Simulation summary

1. orthorhombic Ag2TiSSe2 (Cmc21): PBEsol (remark: doubtful: the gap is so narrow that the bands may be inverted) CBM effective mass 0.87 m_0
2. tetragonal intermetallic LaRuPb (P4/nmm): PET-MAD-S 1.6 (machine-learned potential) average volume per atom 25.9 Å^3/atom
3. tetragonal CaAl2S4 (calcium thioaluminate) (I4/m): r2SCAN CBM effective mass 0.38 m_0
4. Rb3TaTe4 (I-43m): r2SCAN CBM effective mass 0.84 m_0
5. cubic Mg6BiSbN (F-43m): PBEsol average DOS within approximately ±0.2 eV of the Fermi level 0.410 states/eV per atom
6. orthorhombic Mg2La3LuO8 (magnesium lanthanum lutetium oxide) (Amm2): PBEsol mh* (harmonic average over directions) 1.831 m_0
7. hexagonal CsSrCO3F (P-6m2), -3% biaxial strain in the (11-20) plane, other dimensions held: HSE06+BSE electron–hole binding energy of the lowest direct excitonic state 1.962 eV, refractive index at λ = 589 nm from the Bethe–Salpeter equation 1.714
8. tetragonal Li3SbS4 (lithium thioantimonate) (I4/mmm): r2SCAN average DOS within approximately ±0.2 eV of the Fermi level 0.471 states/eV per atom
9. Bi2Sb4SeTe8 (Cm), +3.6% biaxial strain in the (001) plane, other dimensions held: HSE06+D3 theoretical electronic band gap 0.59 eV
10. C2CuN2Se2 (C2/m), at 2 GPa: r2SCAN+D3(BJ) longest N bond length in the first coordination shell 1.161 angstrom, relative volume change -7.698 %
11. cubic Y3Ga5O12 (yttrium gallium garnet) (Ia-3d): PBEsol theoretical smallest valence-to-conduction band gap at the same k-point 3.525 eV; vs measured: band gap = 6.6 eV (garnet, 298 K)
12. FeNi2 (P-3m1): MACE-MPA-0 (machine-learned potential) bulk modulus K 182 GPa
13. rhombohedral Sc2InGaO6 (scandium indium gallium oxide) (R3), R3 order with 67% unlike pairs: PBEsol average volume per atom 12.2 Å^3/atom
14. Hf4Si5Ge3 (Cm): PET-OMat-S (machine-learned potential) (remark: without LO-TO splitting) highest phonon wavenumber at q = 0 (without LO–TO splitting) 371 cm-1
15. hexagonal intermetallic Co7Ir (P-6m2): MACE-MPA-0 (machine-learned potential) average volume per atom 11.4 Å^3/atom
16. hexagonal intermetallic YCdAl (P63/mmc): BEEF-vdW formation energy -0.35 eV atom⁻¹